RPBE gives CsRbSnBr2I4 in Cm (remark: doubtful: it includes the strain energy of another functional's geometry) an energy of mixing ΔE$_{mix}$ (reference states: Cs$_2$SnBr$_2$I$_4$ and Rb$_2$SnBr$_2$I$_4$, both in space group Imm2) of -2.674 meV/atom.